Relaxed structures from a DFT study of N on O's site next to Si on Y's site in Y2O3 (Ia-3)

They can include metastable forms and reference structures, such as a clean host or a free molecule. Learned potentials proposed many of the starting structures, and made any amorphous part.

A periodic cell (NO95SiY63, charge -2), relaxed in DD-r2SCAN (26.7% exact exchange):
160
Lattice="0 -10.5661 -10.5661 10.5661 0 10.5661 -10.5661 -10.5661 0" pbc="T T T"
O -1.572 -11.87 -9.436
O -4.133 -14.267 -9.294
O -6.549 -17.011 -8.948
Y -7.915 -18.493 -7.927
Y -4.937 -15.857 -7.925
Y -2.619 -13.26 -7.948
Y -0.299 -10.597 -7.936
O -4.013 -11.877 -6.956
O -6.55 -14.696 -6.886
O 1.319 -9.427 -6.899
O -4.124 -17.468 -6.553
O -1.197 -12.157 -6.572
O -6.421 -19.532 -6.549
O -8.948 -17.112 -6.439
O -3.675 -14.622 -6.444
O -1.45 -9.337 -6.417
Y -5.28 -13.219 -5.643
Y 0.029 -7.923 -5.627
Y -2.747 -10.841 -5.439
Y -2.637 -16.196 -5.282
Y -7.92 -15.501 -5.282
Y 2.653 -10.225 -5.28
Y -5.278 -18.491 -4.938
Y -0.042 -13.166 -4.938
O -4.008 -9.023 -4.34
O -3.675 -19.864 -4.147
O -6.885 -17.118 -4.124
O -1.639 -14.554 -4.124
O -4.16 -12.069 -4.053
O 1.577 -11.806 -4.127
O -1.153 -17.421 -4.017
O -6.42 -14.256 -4.012
O 1.183 -8.955 -4.014
O -1.138 -6.92 -4.013
O -4.019 -17.004 -3.686
O -9.282 -14.704 -3.672
O 1.208 -14.621 -3.662
O -1.319 -11.66 -3.706
O 4.025 -9.407 -3.684
Y -2.631 -18.489 -2.654
Y -2.669 -13.155 -2.659
Y -5.032 -10.512 -2.663
Y 0.316 -10.542 -2.65
Y -2.734 -7.839 -2.668
Y -5.627 -15.854 -2.634
Y -0.356 -15.825 -2.626
Y -7.906 -13.196 -2.647
Y 2.625 -13.186 -2.628
Y 5.634 -10.567 -2.649
Y 2.647 -7.93 -2.634
Y -0.343 -5.295 -2.648
O -1.263 -19.958 -1.627
O -4.019 -14.691 -1.595
O 4.008 -11.688 -1.591
O -1.294 -9.383 -1.622
O 1.271 -6.441 -1.601
O 1.217 -16.978 -1.538
O -6.52 -11.786 -1.546
O -1.191 -14.224 -1.258
O -9.39 -12.18 -1.271
O 1.133 -12.138 -1.256
O -4.138 -8.96 -1.292
O 6.442 -8.95 -1.314
O 4.137 -6.899 -1.265
O -1.157 -3.691 -1.287
O -6.885 -14.603 -1.155
O -3.694 -11.827 -1.156
O 6.885 -11.827 -1.186
O 1.597 -9.289 -1.153
O -1.605 -6.555 -1.159
O -1.643 -17.111 -1.149
O 3.651 -14.555 -1.139
Y -0.011 -18.484 -0.325
Y -5.282 -13.222 -0.33
Y 5.27 -13.192 -0.332
Y -0.005 -7.918 -0.343
Y 2.632 -16.182 0.006
Y -2.658 -15.519 0.025
Y -7.914 -10.91 -0.012
Y 2.653 -10.886 0.037
Y 7.955 -10.254 -0.046
Y -2.645 -10.218 -0.024
Y 2.652 -5.652 0.016
Y -2.666 -4.942 -0.031
Y -0.005 -13.201 0.349
Y -5.289 -7.923 0.345
Y 5.304 -7.945 0.345
Y 0.018 -2.668 0.323
O 1.586 -14.575 1.176
O -1.613 -11.831 1.164
O -6.873 -9.306 1.161
O 3.697 -9.281 1.198
O -3.681 -6.559 1.152
O 1.621 -4.028 1.158
O 1.15 -17.453 1.297
O -4.145 -14.289 1.305
O -6.425 -12.174 1.288
O 4.112 -12.164 1.279
O -1.156 -8.967 1.263
O 9.422 -9.016 1.279
O 1.174 -6.892 1.275
O 6.89 -6.583 1.25
O 6.572 -9.465 1.446
O -1.275 -14.694 1.606
O 1.259 -11.717 1.61
O -4.009 -9.418 1.594
O 4.044 -6.429 1.604
O -1.255 -4.166 1.559
O 1.292 -1.182 1.588
Y -5.619 -10.571 2.642
Y -2.637 -7.927 2.638
Y 0.354 -5.294 2.638
Y 2.649 -2.656 2.647
Y 0.326 -15.857 2.658
Y -2.641 -13.219 2.65
Y 2.653 -13.177 2.654
Y -0.33 -10.551 2.65
Y 5.036 -10.511 2.712
Y 7.911 -8.076 2.692
Y 2.723 -7.906 2.744
Y 5.627 -5.329 2.702
O -4.007 -11.734 3.679
O 1.291 -9.39 3.685
O 9.276 -6.475 3.687
O -1.277 -6.435 3.671
O 4.018 -4.134 3.687
O 1.157 -14.253 4.025
O -1.151 -12.169 4.014
O 1.117 -3.639 4.006
O -1.596 -9.297 4.125
O 1.574 -6.511 4.131
O 6.885 -4.055 4.139
O 3.688 -1.269 4.131
O 3.697 -11.83 4.152
N 4.271 -8.828 4.219
O 6.398 -7.011 4.234
Si 5.897 -8.593 4.677
Y 0.018 -7.914 4.94
Y 5.279 -2.651 4.94
Y -2.628 -10.915 5.286
Y 2.711 -10.17 5.345
Y 7.918 -5.637 5.349
Y 2.614 -4.919 5.33
Y 0.017 -13.198 5.635
O 1.593 -11.849 6.442
O 9.002 -4.011 6.426
O 6.449 -1.6 6.534
O 1.101 -8.941 6.557
O 4.111 -3.602 6.553
O 3.414 -6.346 6.671
O -1.269 -11.718 6.895
O 6.752 -6.139 7.114
O 3.734 -9.662 7.197
Y 0.371 -10.55 7.92
Y 2.657 -7.907 7.921
Y 4.906 -5.302 7.901
Y 7.905 -2.669 7.913
O 6.521 -4.055 9.019
O 4.126 -6.878 9.353
O 1.549 -9.301 9.479

A periodic cell (NO95SiY63, charge +1, net moment 1 μB), relaxed in r2SCAN:
160
Lattice="0 -10.6089 -10.6089 10.6089 0 10.6089 -10.6089 -10.6089 0" pbc="T T T"
O -1.586 -11.88 -9.447
O -4.138 -14.307 -9.339
O -6.579 -17.061 -8.981
Y -7.945 -18.618 -8.039
Y -4.963 -15.895 -7.961
Y -2.643 -13.257 -7.957
Y -0.327 -10.61 -7.957
O -6.09 -20.106 -6.886
O -6.582 -14.744 -6.914
O -4.029 -11.767 -6.914
O 1.344 -9.466 -6.914
O -4.177 -17.518 -6.58
O -1.15 -12.211 -6.581
O -8.959 -17.211 -6.489
O -3.696 -14.635 -6.463
O -1.579 -9.337 -6.464
Y -5.309 -13.254 -5.65
Y 0.032 -7.964 -5.648
Y -2.655 -16.245 -5.296
Y -7.951 -15.574 -5.312
Y -2.652 -10.946 -5.306
Y 2.67 -10.364 -5.319
Y -5.254 -18.593 -4.978
Y 0 -13.253 -4.954
O -6.891 -17.219 -4.189
O -3.681 -19.933 -4.132
O -1.609 -14.639 -4.146
O 1.562 -11.865 -4.097
O -3.7 -9.334 -4.128
O -1.166 -17.514 -4.025
O -6.468 -14.309 -4.023
O -4.16 -12.209 -4.027
O 1.166 -9.014 -4.032
O -1.154 -6.918 -4.035
O 4.048 -9.456 -3.791
O -4.049 -17.098 -3.712
O 1.274 -14.752 -3.699
O -9.332 -14.748 -3.697
O -1.29 -11.765 -3.698
Y -5.655 -15.913 -2.652
Y -2.651 -13.259 -2.667
Y 2.648 -13.259 -2.653
Y 5.646 -10.612 -2.656
Y 2.653 -7.969 -2.674
Y -0.338 -5.307 -2.654
Y -2.652 -18.561 -2.635
Y -0.341 -15.908 -2.649
Y -7.961 -13.257 -2.64
Y -4.964 -10.603 -2.647
Y 0.335 -10.608 -2.644
Y -2.647 -7.954 -2.649
O -1.286 -20.056 -1.608
O 1.272 -17.072 -1.599
O -4.045 -14.733 -1.599
O 4.026 -11.755 -1.619
O -1.296 -9.466 -1.579
O 1.28 -6.474 -1.616
O -6.575 -11.762 -1.529
O -1.169 -14.307 -1.27
O -9.454 -12.208 -1.281
O 1.157 -12.224 -1.261
O 6.453 -9.006 -1.278
O 4.145 -6.912 -1.288
O -1.156 -3.696 -1.274
O -1.613 -17.18 -1.152
O 3.695 -14.633 -1.152
O -3.678 -11.884 -1.178
O 6.911 -11.882 -1.173
O 1.607 -9.334 -1.161
O -4.141 -9.011 -1.227
O -1.602 -6.582 -1.16
O -6.897 -14.612 -1.128
Y -0.007 -18.569 -0.348
Y 5.304 -13.26 -0.346
Y -5.261 -13.219 -0.337
Y -0.006 -7.959 -0.339
Y 2.65 -16.252 0
Y -2.662 -15.572 -0.004
Y 2.645 -10.956 0.004
Y -7.977 -10.879 -0.007
Y -2.675 -10.278 -0.002
Y 7.956 -10.27 0.003
Y 2.657 -5.646 0.003
Y -2.645 -4.964 0.001
Y -0.007 -13.26 0.346
Y 5.3 -7.962 0.344
Y -5.347 -7.943 0.33
Y 0.021 -2.654 0.344
O -7.032 -9.186 0.953
O 1.587 -14.647 1.159
O -1.633 -11.879 1.157
O 3.692 -9.338 1.162
O -3.691 -6.613 1.166
O 6.916 -6.58 1.159
O 1.638 -4.016 1.176
O 1.177 -17.552 1.284
O -4.19 -14.297 1.277
O 4.137 -12.221 1.272
O -1.238 -9.003 1.283
O 9.459 -9.004 1.278
O 1.15 -6.916 1.273
O -1.309 -14.739 1.628
O 1.252 -11.766 1.618
N -6.056 -11.691 1.619
O 6.582 -9.45 1.61
O 4.03 -6.476 1.603
O -1.267 -4.145 1.605
O 1.318 -1.155 1.601
O -4.196 -9.56 1.801
Y -2.682 -13.264 2.614
Y 0.351 -5.296 2.647
Y 0.35 -15.926 2.657
Y 2.645 -13.258 2.652
Y -0.37 -10.605 2.656
Y 4.957 -10.609 2.652
Si -5.242 -10.534 2.696
Y 2.648 -7.959 2.652
Y 7.965 -7.96 2.655
Y -2.659 -7.93 2.689
Y 5.642 -5.319 2.657
Y 2.646 -2.607 2.741
O -4.236 -11.548 3.597
O 1.256 -9.451 3.693
O -1.294 -6.462 3.696
O 9.347 -6.466 3.699
O 4.027 -4.178 3.673
O 1.145 -14.31 4.028
O -1.25 -12.21 4.024
O 4.141 -8.999 4.034
O 6.473 -6.907 4.036
O 1.151 -3.69 4.026
O 3.689 -11.881 4.142
O 1.598 -6.576 4.147
O 6.914 -3.981 4.135
O -1.623 -9.328 4.157
O 3.485 -1.544 4.438
Y 0 -7.95 4.967
Y 5.245 -2.668 4.992
Y -2.665 -10.93 5.323
Y 2.647 -10.262 5.302
Y 7.964 -5.642 5.3
Y 2.65 -4.962 5.304
Y -0.011 -13.262 5.64
Y 5.304 -7.955 5.651
O 1.601 -11.885 6.46
O 3.693 -6.587 6.464
O 9.005 -4.029 6.463
O 6.468 -1.595 6.544
O 1.157 -8.995 6.574
O 4.156 -3.726 6.596
O -1.29 -11.756 6.894
O 4.025 -9.458 6.925
O 6.587 -6.465 6.914
Y 0.332 -10.61 7.945
Y 2.647 -7.954 7.955
Y 4.969 -5.308 7.962
Y 7.958 -2.657 7.955
O 6.584 -4.144 9.002
O 4.146 -6.9 9.334
O 1.57 -9.345 9.422

A periodic cell (NO95SiY63), relaxed in r2SCAN:
160
Lattice="0 -10.6089 -10.6089 10.6089 0 10.6089 -10.6089 -10.6089 0" pbc="T T T"
O -1.595 -11.881 -9.447
O -4.139 -14.304 -9.339
O -6.575 -17.026 -8.969
Y -7.939 -18.613 -8.04
Y -4.961 -15.893 -7.96
Y -2.642 -13.255 -7.956
Y -0.326 -10.614 -7.957
O -6.163 -20.181 -6.975
O -6.578 -14.738 -6.907
O -4.031 -11.768 -6.912
O 1.328 -9.454 -6.915
O -4.192 -17.528 -6.58
O -1.157 -12.211 -6.579
O -8.966 -17.199 -6.477
O -3.694 -14.636 -6.458
O -1.583 -9.337 -6.46
Y -5.309 -13.255 -5.645
Y 0.032 -7.962 -5.649
Y -2.654 -16.252 -5.298
Y -7.951 -15.569 -5.304
Y -2.651 -10.949 -5.301
Y 2.672 -10.367 -5.345
Y -5.257 -18.591 -4.971
Y 0.006 -13.258 -4.962
O -6.891 -17.22 -4.187
O -3.684 -19.937 -4.138
O -1.612 -14.645 -4.146
O 1.55 -11.859 -4.095
O -3.698 -9.332 -4.132
O -1.167 -17.518 -4.031
O -6.462 -14.312 -4.018
O -4.157 -12.212 -4.027
O 1.165 -9.011 -4.032
O -1.155 -6.916 -4.032
O 4.047 -9.46 -3.804
O -4.052 -17.108 -3.716
O -9.332 -14.748 -3.693
O 1.275 -14.748 -3.694
O -1.296 -11.768 -3.692
Y -2.664 -13.268 -2.654
Y 2.648 -13.254 -2.663
Y 5.646 -10.615 -2.661
Y 2.65 -7.969 -2.678
Y -0.338 -5.304 -2.651
Y -2.644 -18.568 -2.636
Y -5.646 -15.899 -2.635
Y -0.338 -15.912 -2.65
Y -7.951 -13.248 -2.621
Y -4.968 -10.611 -2.647
Y 0.33 -10.609 -2.647
Y -2.653 -7.955 -2.649
O -1.292 -20.066 -1.608
O 1.277 -17.072 -1.6
O -4.032 -14.75 -1.601
O -6.573 -11.759 -1.567
O 4.027 -11.75 -1.619
O -1.301 -9.462 -1.579
O 1.278 -6.478 -1.617
O -1.161 -14.31 -1.271
O -9.441 -12.218 -1.268
O 1.159 -12.221 -1.261
O 6.451 -9.009 -1.282
O 4.144 -6.915 -1.288
O -1.156 -3.695 -1.27
O -1.602 -17.192 -1.16
O 3.69 -14.625 -1.152
O -3.688 -11.887 -1.165
O 6.908 -11.882 -1.175
O 1.604 -9.333 -1.159
O -4.151 -9.006 -1.239
O -1.604 -6.58 -1.158
O -6.894 -14.609 -1.11
Y 0.013 -18.581 -0.346
Y 5.302 -13.262 -0.348
Y -0.013 -7.961 -0.336
Y -5.297 -13.171 -0.249
Y 2.652 -16.255 0.005
Y -2.659 -15.577 -0.007
Y 2.643 -10.957 0.002
Y -2.697 -10.28 0.001
Y 7.958 -10.272 0.002
Y 2.656 -5.646 0.005
Y -2.643 -4.964 0.006
Y -7.897 -10.88 0.063
Y -0.007 -13.261 0.347
Y 5.301 -7.965 0.342
Y -5.364 -7.942 0.326
Y 0.037 -2.646 0.352
O -7.16 -9.016 0.84
O 1.596 -14.638 1.161
O -1.631 -11.878 1.152
O 3.691 -9.341 1.161
O -3.691 -6.618 1.173
O 6.921 -6.6 1.152
O 1.638 -4.021 1.174
O 1.155 -17.524 1.29
O -4.147 -14.342 1.268
O 4.138 -12.22 1.272
O -1.252 -9.004 1.285
O 9.458 -9.01 1.277
O 1.15 -6.92 1.272
O -1.297 -14.733 1.626
N -6.159 -11.786 1.56
O 1.254 -11.764 1.619
O 6.58 -9.456 1.609
O 4.032 -6.481 1.6
O -1.27 -4.144 1.61
O 1.302 -1.154 1.615
O -4.251 -9.626 1.746
Y -2.698 -13.26 2.606
Si -5.325 -10.672 2.599
Y 0.348 -15.917 2.659
Y 2.647 -13.258 2.654
Y -0.375 -10.61 2.653
Y 4.956 -10.609 2.653
Y -2.691 -7.96 2.691
Y 2.646 -7.957 2.651
Y 7.969 -7.965 2.653
Y 0.355 -5.285 2.652
Y 5.652 -5.323 2.652
Y 2.731 -2.571 2.691
O -4.237 -11.563 3.593
O 1.254 -9.454 3.686
O -1.31 -6.478 3.684
O 9.345 -6.466 3.698
O 4.043 -4.199 3.679
O 1.152 -14.298 4.034
O -1.247 -12.215 4.021
O 4.14 -8.997 4.031
O 6.477 -6.913 4.035
O 1.149 -3.702 4.028
O 3.691 -11.879 4.144
O 1.595 -6.582 4.145
O 6.924 -3.989 4.133
O -1.629 -9.337 4.153
O 3.456 -1.58 4.479
Y -0.003 -7.956 4.959
Y 5.248 -2.668 4.977
Y -2.681 -10.941 5.307
Y 2.644 -10.26 5.305
Y 7.965 -5.643 5.299
Y 2.649 -4.951 5.291
Y -0.009 -13.257 5.646
Y 5.3 -7.952 5.652
O 1.606 -11.885 6.462
O 3.692 -6.585 6.458
O 9.006 -4.03 6.466
O 6.465 -1.602 6.547
O 1.159 -8.995 6.565
O 4.157 -3.722 6.596
O -1.293 -11.758 6.892
O 4.029 -9.456 6.916
O 6.587 -6.462 6.91
Y 0.348 -10.615 7.962
Y 2.65 -7.965 7.968
Y 4.966 -5.302 7.954
Y 7.962 -2.655 7.956
O 6.586 -4.144 9.005
O 4.157 -6.877 9.323
O 1.557 -9.349 9.395

A periodic cell (NO95SiY63, charge -2), relaxed in r2SCAN:
160
Lattice="0 -10.6089 -10.6089 10.6089 0 10.6089 -10.6089 -10.6089 0" pbc="T T T"
O -1.579 -11.92 -9.476
O -4.153 -14.324 -9.329
O -6.577 -17.078 -8.985
Y -7.947 -18.568 -7.959
Y -4.957 -15.921 -7.957
Y -2.63 -13.313 -7.98
Y -0.3 -10.639 -7.968
O -4.028 -11.92 -6.983
O -6.578 -14.757 -6.914
O 1.325 -9.468 -6.926
O -6.445 -19.611 -6.577
O -4.143 -17.538 -6.581
O -1.2 -12.206 -6.599
O -8.983 -17.183 -6.463
O -3.69 -14.679 -6.468
O -1.457 -9.372 -6.441
Y -5.302 -13.272 -5.665
Y 0.029 -7.954 -5.649
Y -2.757 -10.886 -5.459
Y -2.648 -16.261 -5.303
Y -7.953 -15.565 -5.303
Y 2.663 -10.267 -5.301
Y -5.3 -18.565 -4.958
Y -0.041 -13.22 -4.958
O -4.023 -9.061 -4.355
O -3.69 -19.943 -4.166
O -6.914 -17.189 -4.142
O -1.645 -14.611 -4.143
O -4.178 -12.119 -4.067
O 1.584 -11.857 -4.146
O -1.155 -17.491 -4.031
O -6.444 -14.313 -4.026
O 1.184 -8.992 -4.028
O -1.141 -6.947 -4.027
O -4.033 -17.071 -3.701
O -9.318 -14.765 -3.687
O 1.217 -14.684 -3.676
O -1.326 -11.706 -3.72
O 4.039 -9.447 -3.698
Y -2.642 -18.564 -2.664
Y -7.939 -13.249 -2.658
Y -2.679 -13.209 -2.67
Y -5.05 -10.554 -2.674
Y 0.317 -10.585 -2.66
Y 5.656 -10.61 -2.66
Y -2.744 -7.871 -2.679
Y -0.344 -5.316 -2.658
Y -5.65 -15.918 -2.644
Y -0.357 -15.889 -2.636
Y 2.636 -13.24 -2.639
Y 2.658 -7.962 -2.644
O -1.27 -20.041 -1.633
O -4.034 -14.753 -1.602
O -6.549 -11.83 -1.554
O 4.023 -11.735 -1.598
O -1.3 -9.423 -1.627
O 1.278 -6.465 -1.608
O 1.224 -17.046 -1.545
O -1.194 -14.282 -1.265
O -9.431 -12.229 -1.278
O 1.136 -12.189 -1.263
O -4.156 -8.997 -1.299
O 6.466 -8.986 -1.32
O 4.155 -6.926 -1.271
O -1.159 -3.706 -1.293
O -1.649 -17.182 -1.152
O -6.913 -14.66 -1.157
O -3.709 -11.877 -1.158
O 6.913 -11.877 -1.188
O 1.604 -9.325 -1.154
O -1.613 -6.584 -1.163
O 3.666 -14.613 -1.143
Y -0.01 -18.559 -0.325
Y -5.303 -13.275 -0.331
Y 5.291 -13.247 -0.334
Y -0.005 -7.95 -0.343
Y 2.643 -16.247 0.006
Y -2.669 -15.583 0.024
Y -7.947 -10.954 -0.011
Y 2.664 -10.93 0.037
Y -2.656 -10.26 -0.024
Y 7.987 -10.297 -0.046
Y 2.662 -5.674 0.017
Y -2.677 -4.963 -0.03
Y -0.005 -13.254 0.35
Y -5.31 -7.955 0.345
Y 5.325 -7.976 0.347
Y 0.018 -2.678 0.324
O 1.593 -14.633 1.178
O -1.619 -11.881 1.166
O -6.901 -9.342 1.164
O 3.711 -9.318 1.202
O -3.696 -6.588 1.155
O 1.628 -4.042 1.161
O 1.153 -17.524 1.304
O -4.164 -14.346 1.312
O -6.449 -12.223 1.295
O 4.13 -12.215 1.286
O 9.463 -9.053 1.286
O -1.158 -9.003 1.271
O 1.176 -6.919 1.282
O 6.917 -6.61 1.252
O 6.6 -9.504 1.454
O -1.283 -14.756 1.612
O 1.266 -11.763 1.616
O -4.023 -9.458 1.601
O 4.058 -6.453 1.611
O -1.262 -4.185 1.566
O 1.298 -1.184 1.595
Y -2.647 -7.959 2.649
Y 0.355 -5.315 2.649
Y 0.327 -15.922 2.668
Y -2.652 -13.271 2.661
Y 2.664 -13.231 2.664
Y -5.641 -10.614 2.653
Y -0.33 -10.593 2.661
Y 5.054 -10.555 2.721
Y 7.944 -8.106 2.702
Y 5.649 -5.349 2.712
Y 2.66 -2.667 2.658
Y 2.733 -7.939 2.755
O -4.022 -11.779 3.694
O 1.298 -9.431 3.699
O -1.285 -6.459 3.686
O 9.312 -6.498 3.702
O 4.032 -4.153 3.701
O 1.16 -14.311 4.039
O -1.154 -12.218 4.029
O 1.119 -3.653 4.02
O -1.602 -9.333 4.144
O 3.711 -11.88 4.169
N 4.285 -8.864 4.233
O 6.419 -7.031 4.249
O 1.581 -6.539 4.15
O 6.914 -4.067 4.158
O 3.703 -1.276 4.15
Si 5.923 -8.629 4.691
Y 0.018 -7.947 4.961
Y 5.3 -2.662 4.961
Y -2.639 -10.958 5.308
Y 2.722 -10.213 5.365
Y 7.95 -5.657 5.37
Y 2.625 -4.941 5.351
Y 0.017 -13.251 5.656
O 1.6 -11.898 6.467
O 9.038 -4.025 6.452
O 1.104 -8.978 6.585
O 4.13 -3.618 6.581
O 6.473 -1.606 6.563
O 3.434 -6.38 6.69
O -1.276 -11.764 6.924
O 6.777 -6.168 7.139
O 3.753 -9.697 7.218
Y 4.926 -5.326 7.931
Y 7.937 -2.68 7.946
Y 0.371 -10.594 7.952
Y 2.669 -7.939 7.952
O 6.55 -4.075 9.055
O 4.145 -6.907 9.387
O 1.556 -9.338 9.518
